Simulation summary

amorphous oxide of In and Ga in the atomic ratio 1:2, O atom (bonded to 2 In and 1 Ga; 2.55 Å from the defect) at interstitial H (charge -1; as H on metal; nearest metals Ga at 1.6 Å, In at 2.5 Å, Ga at 2.7 Å, Ga at 2.8 Å and In at 3.5 Å) by r2SCAN (remark: not checked against measurements; a learned potential made the glass; usually not the lowest form at this charge; includes a lasting rearrangement of the glass; without the cell's charged background, about 0.2 eV higher per unit of positive charge; with the core hole its sign may differ) -> ΔE_B(O 1s, initial state) with respect to the pristine-film O average 0.13 eV, initial-state O 1s core-level binding energy shift relative to the same atom in the defect-free structure 0.07 eV
amorphous Ga-Zn oxide (Ga:Zn = 1:1), O atom (bonded to 1 Ga and 2 Zn; 3.71 Å from the defect) at an O vacancy holding two H (charge 0; as two H on metals; the missing O was bonded to 2 Ga and 1 Zn; nearest metals Ga at 1.8 Å, Ga at 2.1 Å, Zn at 2.1 Å, Ga at 3.5 Å and Zn at 3.7 Å) by r2SCAN (remark: not checked against measurements; a learned potential made the glass; with the core hole its sign may differ) -> ΔE_B(O 1s, initial state) with respect to the pristine-film O average -0.54 eV, initial-state O 1s core-level binding energy shift relative to the same atom in the defect-free structure -0.04 eV
amorphous-phase InGaZnO4, O atom (bonded to 2 In and 1 Ga; 3.50 Å from the defect) at an O vacancy holding one H (charge -1; as H on metal; the missing O was bonded to 3 In and 1 Zn; nearest metals In at 1.7 Å, Zn at 1.7 Å, In at 2.1 Å, In at 2.5 Å and Ga at 3.6 Å) by r2SCAN (remark: not checked against measurements; a learned potential made the glass; it may ionize in a larger cell; metals trap two of the electrons, and in HSE06 such forms are almost never as stable as charge +1; without the cell's charged background, about 0.2 eV higher per unit of positive charge; with the core hole its sign may differ) -> ΔE_B(O 1s, initial state) with respect to the pristine-film O average -0.35 eV, initial-state O 1s core-level binding energy shift relative to the same atom in the defect-free structure -0.19 eV
amorphous mixed oxide of indium, gallium and zinc in the atomic proportions 2:3:1, O atom (bonded to 3 Ga; 2.86 Å from the defect) at an O vacancy holding one H (charge -1; as H on metal; the missing O was bonded to 1 In and 2 Ga; nearest metals Ga at 1.7 Å, In at 1.8 Å, Ga at 2.1 Å, Ga at 3.0 Å and Ga at 3.5 Å) by r2SCAN (remark: not checked against measurements; a learned potential made the glass; the structure isn't a minimum in HSE06; metals trap two of the electrons, and in HSE06 such forms are almost never as stable as charge +1; includes a lasting rearrangement of the glass; without the cell's charged background, about 0.2 eV higher per unit of positive charge; with the core hole its sign may differ) -> ΔE_B(O 1s, initial state) with respect to the pristine-film O average 0.93 eV, initial-state O 1s core-level binding energy shift relative to the same atom in the defect-free structure 0.39 eV
amorphous mixed oxide of indium, gallium and zinc in the atomic proportions 1:4:1, O atom (bonded to 2 In and 1 Ga; 3.54 Å from the defect) at an O vacancy holding one H (charge -1; as H on metal; the missing O was bonded to 1 In, 1 Ga and 1 Zn; nearest metals Ga at 1.5 Å, In at 1.8 Å, Zn at 2.3 Å, In at 3.4 Å and Ga at 3.6 Å) by r2SCAN (remark: not checked against measurements; a learned potential made the glass; metals trap two of the electrons, and in HSE06 such forms are almost never as stable as charge +1; without the cell's charged background, about 0.2 eV higher per unit of positive charge; with the core hole its sign may differ) -> ΔE_B(O 1s, initial state) with respect to the pristine-film O average 0.03 eV, initial-state O 1s core-level binding energy shift relative to the same atom in the defect-free structure -0.09 eV
amorphous oxide of In and Ga in the atomic ratio 1:5, O atom (bonded to 3 Ga; 3.05 Å from the defect) at interstitial H (charge -1; as a hydroxyl; nearest metals Ga at 2.3 Å, Ga at 2.6 Å, In at 2.7 Å, Ga at 2.8 Å and Ga at 3.1 Å) by r2SCAN (remark: not checked against measurements; a learned potential made the glass; metals trap two of the electrons, and in HSE06 such forms are almost never as stable as charge +1; without the cell's charged background, about 0.2 eV higher per unit of positive charge; with the core hole its sign may differ) -> ΔE_B(O 1s, initial state) with respect to the pristine-film O average 0.65 eV, initial-state O 1s core-level binding energy shift relative to the same atom in the defect-free structure 0.13 eV
amorphous oxide of Ga and Zn in the atomic ratio 1:2, O atom (bonded to 1 Ga and 2 Zn; 2.68 Å from the defect) at interstitial H (charge -1; as a hydroxyl; nearest metals Zn at 2.4 Å, Zn at 2.5 Å, Ga at 2.6 Å, Zn at 2.7 Å and Ga at 3.2 Å) by r2SCAN (remark: not checked against measurements; a learned potential made the glass; the structure isn't a minimum in HSE06; metals trap two of the electrons, and in HSE06 such forms are almost never as stable as charge +1; includes a lasting rearrangement of the glass; without the cell's charged background, about 0.2 eV higher per unit of positive charge; with the core hole its sign may differ) -> ΔE_B(O 1s, initial state) with respect to the pristine-film O average -0.42 eV, initial-state O 1s core-level binding energy shift relative to the same atom in the defect-free structure 0.35 eV